Computed values

crystal & space group & theory & mean E_vac for a set of vacancies [eV] \\
\hline
Cu₂YSi₂ & I4/mmm & r2SCAN meta-GGA & 1.73 \\
CuHfSi & Pnma & r2SCAN meta-GGA & 2.01 \\